[r²SCAN] amorphous InGaZnO4 of low density (5.24 g/cm³), Zn atom (bonded to 4 O at 1.91 to 2.03 Å), defect-free, quenched sample 5 (remark: such values missed their lab check; a learned potential made the glass): ⁶⁷Zn quadrupolar coupling constant C_Q = 34.9 MHz, asymmetry parameter η of the electric field gradient tensor = 0.11